[G0W0 from r²SCAN + r²SCAN relaxation energies] ferroelectric orthorhombic hafnium oxide, Au substitutional on Hf (Au_Hf) (remark: spin-orbit coupling matters here, and is left out; less sure for a partly filled d or f shell; the host's gap may be too narrow; not converged with the cell's size; not checked against measurements): (0/+1) level relative to the valence band maximum = 1.27 eV, (-1/0) level relative to the valence band maximum = 1.48 eV, (-2/-1) level relative to the valence band maximum = 2.93 eV, (-3/-2) level relative to the valence band maximum = 3.40 eV